DFT results

Within r²SCAN, cleavage along the (100) plane of cubic InP (F-43m) (cut between atomic planes 1.48 Å apart, with P outermost on one side and In on the other) is found to have a rigid separation energy (at a rigid opening of 0.15 Å) of 0.061 J/m², a rigid separation energy (at a rigid opening of 0.3 Å) of 0.229 J/m², a rigid separation energy (at a rigid opening of 0.45 Å) of 0.481 J/m², a rigid separation energy (at a rigid opening of 0.6 Å) of 0.793 J/m², a rigid separation energy (at a rigid opening of 0.8 Å) of 1.259 J/m² and a rigid separation energy (at a rigid opening of 0.84 Å) of 1.355 J/m².

Within r²SCAN, cleavage through a sheet of Rh on Cu sites in the (100) plane of Cu (Fm-3m) (3.92 Rh per nm² or 1 per 4 primitive cells of the plane, neutral cell, cut between atomic planes 1.79 Å apart) is found to have a rigid separation energy (at a rigid opening of 0.25 Å) of 0.295 J/m², a rigid separation energy (at a rigid opening of 0.45 Å) of 0.751 J/m², a rigid separation energy (at a rigid opening of 0.56 Å) of 1.029 J/m², a rigid separation energy (at a rigid opening of 0.65 Å) of 1.258 J/m², a rigid separation energy (at a rigid opening of 0.9 Å) of 1.854 J/m² and a rigid separation energy (at a rigid opening of 1.4 Å) of 2.734 J/m².

Within r²SCAN, cleavage along the (100) plane of tetragonal GeO2 (P42/mnm) (rutile-type structure, cut between atomic planes 0.50 Å apart, with O outermost on both sides) is found to have a rigid separation energy (at a rigid opening of 1.4 Å) of 2.951 J/m², a rigid separation energy (at a rigid opening of 1.9 Å) of 3.300 J/m², a rigid separation energy (at a rigid opening of 2.6 Å) of 3.505 J/m², a rigid separation energy (at a rigid opening of 3.6 Å) of 3.591 J/m² and a rigid separation energy (rigidly separated, far apart) of 3.613 J/m².

Within r²SCAN, cleavage along the (10-10) plane of hexagonal Ti2AlN (P63/mmc) (MAX-phase structure, a corrugated cut whose sides interlock by 0.86 Å, with Al outermost on both sides) (remark: this cut was chosen for its relaxed work, and a flat one may break fewer bonds) is found to have a rigid separation energy (at a rigid opening of 0.15 Å) of 0.148 J/m², a rigid separation energy (at a rigid opening of 0.3 Å) of 0.491 J/m², a rigid separation energy (at a rigid opening of 0.45 Å) of 0.924 J/m², a rigid separation energy (at a rigid opening of 0.5 Å) of 1.076 J/m², a rigid separation energy (at a rigid opening of 0.6 Å) of 1.377 J/m² and a rigid separation energy (at a rigid opening of 0.8 Å) of 1.936 J/m².

Cleavage along a (0001) plane doped with Hf at Ru sites in hexagonal Ru (P63/mmc) (3.95 Hf per nm² or 1 per 4 primitive cells of the plane, neutral cell, cut between atomic planes 2.13 Å apart) was studied in r²SCAN, where its rigid separation energy (at a rigid opening of 2.2 Å) equals 5.082 J/m² and its rigid separation energy (rigidly separated, far apart) equals 5.594 J/m².

Cleavage along a (001) plane doped with Ge at Si sites in tetragonal MoSi2 (I4/mmm) (C11b structure, 2.44 Ge per nm² or 1 per 4 primitive cells of the plane, neutral cell, cut between atomic planes 1.33 Å apart, with Si outermost on both sides) was studied in r²SCAN, where its rigid separation energy (at a rigid opening of 2.2 Å) equals 4.404 J/m² and its rigid separation energy (rigidly separated, far apart) equals 4.737 J/m².

Cleavage along a (111) plane doped with Y at Rh sites in cubic Rh (Fm-3m) (4.0 Y per nm² or 1 per 4 primitive cells of the plane, neutral cell, cut between atomic planes 2.19 Å apart) was studied in r²SCAN (remark: r2SCAN probably overstates the clean faces' magnetism), where its rigid separation energy (at a rigid opening of 2.2 Å) equals 3.792 J/m² and its rigid separation energy (rigidly separated, far apart) equals 4.150 J/m².

Cleavage through a sheet of Ti on Mo sites in the (100) plane of Mo (Im-3m) (2.52 Ti per nm² or 1 per 4 primitive cells of the plane, neutral cell, cut between atomic planes 1.58 Å apart) was studied in r²SCAN (remark: r2SCAN probably overstates the clean faces' magnetism), where its rigid separation energy (at a rigid opening of 0.25 Å) equals 0.456 J/m², its rigid separation energy (at a rigid opening of 0.45 Å) equals 1.198 J/m², its rigid separation energy (at a rigid opening of 0.6 Å) equals 1.834 J/m², its rigid separation energy (at a rigid opening of 0.65 Å) equals 2.048 J/m², its rigid separation energy (at a rigid opening of 0.9 Å) equals 3.082 J/m² and its rigid separation energy (at a rigid opening of 1.4 Å) equals 4.745 J/m².